Calculated properties

Within r²SCAN+U, TmCrO3 (thulium chromium oxide) (Pnma) is found to have a mean Bader charge on thulium atoms of 2.20 e, a mean Bader charge on chromium atoms of 1.85 e and a mean Bader charge on oxygen atoms of -1.35 e.
La2RhCuGe2 (P-6m2) was studied in DFT (r2SCAN), where its mean Bader charge on lanthanum atoms equals 1.56 e, its mean Bader charge on rhodium atoms equals -1.06 e, its mean Bader charge on copper atoms equals -0.45 e and its mean Bader charge on germanium atoms equals -0.81 e.
Within r²SCAN+rVV10, LiScTeSe (P3m1) is found to have a mean Bader charge on lithium atoms of 0.88 e, a mean Bader charge on scandium atoms of 1.78 e, a mean Bader charge on tellurium atoms of -1.35 e and a mean Bader charge on selenium atoms of -1.31 e.
Within DFT (r2SCAN), Nd3CuSiS7 (P6_3) is found to have a mean Bader charge on neodymium atoms of 1.98 e, a mean Bader charge on copper atoms of 0.39 e, a mean Bader charge on silicon atoms of 2.72 e and a mean Bader charge on sulfur atoms of -1.29 e.
Na3UI2Br6 (C2/m) was studied in r²SCAN+U, where its mean Bader charge on sodium atoms equals 0.88 e, its mean Bader charge on uranium atoms equals 2.30 e, its mean Bader charge on iodine atoms equals -0.78 e and its mean Bader charge on bromine atoms equals -0.56 e.
C20H20N10NiO2S4 (P-1) was studied in r²SCAN+rVV10, where its mean Bader charge on nickel atoms equals 0.58 e, its mean Bader charge on carbon atoms equals 0.47 e, its mean Bader charge on oxygen atoms equals -1.24 e, its mean Bader charge on nitrogen atoms equals -1.32 e, its mean Bader charge on hydrogen atoms equals 0.32 e and its mean Bader charge on sulfur atoms equals -0.17 e.
Within DFT (r2SCAN), HfZrSi (hafnium zirconium silicide) (Ima2) is found to have a mean Bader charge on hafnium atoms of 0.69 e, a mean Bader charge on zirconium atoms of 0.98 e and a mean Bader charge on silicon atoms of -1.66 e.
BaIrF6 (R-3) was studied in DFT (r2SCAN), where its mean Bader charge on barium atoms equals 1.79 e, its mean Bader charge on iridium atoms equals 2.16 e and its mean Bader charge on fluorine atoms equals -0.66 e.
Within DFT (r2SCAN), Au7In2Ge2 (gold indium germanide) (C2/m) is found to have a mean Bader charge on gold atoms of -0.40 e, a mean Bader charge on indium atoms of 0.85 e and a mean Bader charge on germanium atoms of 0.54 e.
Ti2CoIr2PdAl2 (P-4m2) was studied in DFT (r2SCAN), where its mean Bader charge on titanium atoms equals 1.53 e, its mean Bader charge on cobalt atoms equals -0.60 e, its mean Bader charge on iridium atoms equals -2.62 e, its mean Bader charge on palladium atoms equals -1.10 e and its mean Bader charge on aluminum atoms equals 1.94 e.
Within r²SCAN+rVV10, La2Tc2Br (lanthanum technetium bromide) (P6_3/mmc) is found to have a mean Bader charge on lanthanum atoms of 1.36 e, a mean Bader charge on technetium atoms of -0.94 e and a mean Bader charge on bromine atoms of -0.83 e.
Within r²SCAN+rVV10, Li2SrSnBr6 (lithium strontium tin bromide) (C2/c) is found to have a mean Bader charge on lithium atoms of 0.90 e, a mean Bader charge on strontium atoms of 1.59 e, a mean Bader charge on tin atoms of 1.21 e and a mean Bader charge on bromine atoms of -0.77 e.
Within DFT (r2SCAN), the Pt-In-Ga compound PtInGa (Pnma) is found to have a mean Bader charge on platinum atoms of -1.33 e, a mean Bader charge on indium atoms of 0.72 e and a mean Bader charge on gallium atoms of 0.61 e.
Within r²SCAN+U, MgVP4O12 (C2/c) is found to have a mean Bader charge on magnesium atoms of 1.80 e, a mean Bader charge on vanadium atoms of 1.61 e, a mean Bader charge on phosphorus atoms of 3.89 e and a mean Bader charge on oxygen atoms of -1.58 e.
the Sc-Zr-Fe compound Sc2ZrFe (Imm2) was studied in DFT (r2SCAN), where its mean Bader charge on scandium atoms equals 1.18 e, its mean Bader charge on zirconium atoms equals -0.22 e and its mean Bader charge on iron atoms equals -2.14 e.
Within DFT (r2SCAN), Ba4AuIn2 (I4/mmm) is found to have a mean Bader charge on barium atoms of 1.05 e, a mean Bader charge on gold atoms of -1.56 e and a mean Bader charge on indium atoms of -1.32 e.
Within r²SCAN+rVV10, Ca3Cu2Ge2P4 (P-3m1) is found to have a mean Bader charge on calcium atoms of 1.41 e, a mean Bader charge on copper atoms of -0.11 e, a mean Bader charge on germanium atoms of 0.48 e and a mean Bader charge on phosphorus atoms of -1.25 e.
Within DFT (r2SCAN), Ni15GaSi4 (nickel gallium silicide) (P4/mmm) is found to have a mean Bader charge on nickel atoms of -0.15 e, a mean Bader charge on gallium atoms of 0.46 e and a mean Bader charge on silicon atoms of 0.46 e.
Within r²SCAN+rVV10, K3Pm2DyS6 (potassium promethium dysprosium sulfide) (C2/m) is found to have a mean Bader charge on potassium atoms of 0.80 e, a mean Bader charge on promethium atoms of 1.95 e, a mean Bader charge on dysprosium atoms of 1.97 e and a mean Bader charge on sulfur atoms of -1.38 e.
MgNi5As3 (magnesium nickel arsenide) (Cmcm) was studied in DFT (r2SCAN), where its mean Bader charge on magnesium atoms equals 1.64 e, its mean Bader charge on nickel atoms equals -0.01 e and its mean Bader charge on arsenic atoms equals -0.53 e.
Within r²SCAN+rVV10, SrAg3Sb2 (strontium silver antimonide) (C2/m) is found to have a mean Bader charge on strontium atoms of 1.43 e, a mean Bader charge on silver atoms of -0.08 e and a mean Bader charge on antimony atoms of -0.59 e.
Within DFT (r2SCAN), PdCu4Al2 (I4/mmm) is found to have a mean Bader charge on palladium atoms of -1.87 e, a mean Bader charge on copper atoms of -0.39 e and a mean Bader charge on aluminum atoms of 1.71 e.
Sb2S3 (C2/m) was studied in r²SCAN+rVV10, where its mean Bader charge on antimony atoms equals 1.26 e and its mean Bader charge on sulfur atoms equals -0.84 e.
the Ba-Ni-Au compound Ba4NiAu (C2/c) was studied in DFT (r2SCAN), where its mean Bader charge on barium atoms equals 0.90 e, its mean Bader charge on nickel atoms equals -1.73 e and its mean Bader charge on gold atoms equals -1.86 e.